Task: estimate the PET-OMAD-S (machine-learned potential) result for Zr3Pt4Sb4 (space group I-42m).
Answer: mean atomic volume 23 Å^3/atom

Q: What does r²SCAN+rVV10 give for HfAlC₂ (space group #123)?
A: The mean atomic volume is 11 Å^3/atom.

Task: estimate the DFT (PBEsol) result for Sn₂CGe (space group #186) (-3.6% biaxial strain parallel to (101̄0)).
Answer: mean atomic volume 21 Å^3/atom

Task: estimate the MS1 result for WMoC (space group #164).
Answer: mean atomic volume 12 Å^3/atom

Task: estimate the HSE06+D3(BJ) result for Ga₆Se₅S (space group #8).
Answer: mean atomic volume 23 Å^3/atom

Q: What does vdW-DF-cx give for Rb₄SSe (space group #123) (-1% biaxial strain parallel to (001))?
A: The mean atomic volume is 40 Å^3/atom.

Task: estimate the PET-OMat-S (machine-learned potential) result for HfPdAgAl (space group F-43m).
Answer: mean atomic volume 17 Å^3/atom

Task: estimate the WC result for LiFe₂Si (space group #225).
Answer: mean atomic volume 10 Å^3/atom